DFT results

the (011̄5) C2 Hf1 Ti2 surface [R3̄m, #166] was studied in r2SCAN, where its surface energy σ equals 2.04 J m⁻².
Within r2SCAN, the (100) Ba2 Nb1 O6 Tl1 surface [Fm3̄m, #225] is found to have a surface energy σ of 1.02 J m⁻².
Within r2SCAN, the (11-20) surface of Ba2BiNbO6 [R-3] is found to have a surface energy σ of 0.47 J m⁻².
Within r2SCAN, the (210) Ba2 O6 Sn1 Ti1 surface [Fm3̄m, #225] is found to have a surface energy σ of 1.22 J m⁻².
Within r2SCAN, the (320) surface of ZnBeO2 [Pna21] is found to have a surface energy σ of 1.28 J m⁻².
Within r2SCAN, the (101) Ba1 Ge3 Sr1 surface [Cmcm, #63] is found to have a surface energy σ of 0.51 J m⁻².
Within r2SCAN, the (100) Ag2 Ge1 S3 surface [Cmc2₁, #36] is found to have a surface energy σ of 0.17 J m⁻².
Within r2SCAN, the (111) surface of Hf2GaGe [Pmma] is found to have a surface energy σ of 1.48 J m⁻².
Within r2SCAN+rVV10, the (210) C1 Ge1 La3 surface [Pm3̄m, #221] is found to have a surface energy σ of 0.95 J m⁻².
the (121) olivine-type BeAl₂O₄ surface was studied in r2SCAN, where its surface energy σ equals 2.01 J m⁻².
the (100) Cd16 Mg8 O32 Pd1 Zn7 surface [C2/m, #12] was studied in r2SCAN, where its surface energy σ equals 1.64 J m⁻².
the (101̄0) K1 Nb1 Te2 surface [P31m, #157] was studied in r2SCAN+rVV10, where its surface energy σ equals 0.39 J m⁻².
Within r2SCAN, the (001) Ir1 Os1 Sb2 Zr2 surface [P4̄m2, #115] is found to have a surface energy σ of 1.65 J m⁻².
Within r2SCAN, the (001) surface of Mg22SnTe24 [Pmm2] is found to have a surface energy σ of 0.49 J m⁻².
Within r2SCAN, the (201) Al2 Be1 O6 Si1 surface [Cmcm, #63] is found to have a surface energy σ of 1.56 J m⁻².
the (221) Bi13 O20 surface [P23, #195] was studied in r2SCAN, where its surface energy σ equals 0.53 J m⁻².